First-principles data

Compound  Symmetry  Case  Functional  Remark  Result
Ni$_{8}$Co$_{2}$Ir  C2/m, No. 12  -1% uniaxial strain along [010]  DFT (r2SCAN)  -  electronic density of states near the Fermi level (within about 0.4 eV) 1.007 states/eV per atom; spin polarisation in the vicinity of the Fermi level -64.89 %; highest spin moment of any atom 1.968 μB
TiSnSe2Te2  P2/m  -  PBEsol+DMFT  -  largest lasting magnetic moment of any d shell in the paramagnetic regime 0.103 μB; maximum instantaneous local moment of a d shell 1.488 μB; quasiparticle mass enhancement 1/Z 1.050
indium nitride (InN)  P$\bar{6}$m2, No. 187  -  DFT (r2SCAN)  doubtful: the cell is unstable against strain in DFT  C$_{11}$ 309.6 GPa; C$_{12}$ 105.3 GPa; C$_{13}$ 28.78 GPa; C$_{33}$ 535.6 GPa; C$_{44}$ -38.28 GPa
HfMn$_{2}$TeO$_{8}$  Cmmm, No. 65  spins ferromagnetic  PBEsol+SOC  -  highest spin moment of any atom 2.874 μB; largest orbital moment magnitude on any atom 0.020 μB
Ga3AlN3P  R3m  -  DFT (PBEsol)  -  formation energy per atom -0.52 eV/atom
Zn$_{4}$AuHf  F$\bar{4}$3m, No. 216  -  PET-MAD-S 1.6 (machine-learned potential)  -  formation energy per atom -0.10 eV/atom
Zn$_{2}$SbNi$_{3}$O$_{8}$  R$\bar{3}$m, No. 166  -  DFT (PBEsol)  not the ground state  frequency of the lowest Γ-point optical mode (negative values denote imaginary frequencies) 142.4 cm^-1
Ni$_{5}$PdFe$_{2}$  Pbam, No. 55  +1% biaxial strain in the (001) plane, other dimensions held  DFT (PBEsol)  -  net magnetic moment μ 1.18 μB per atom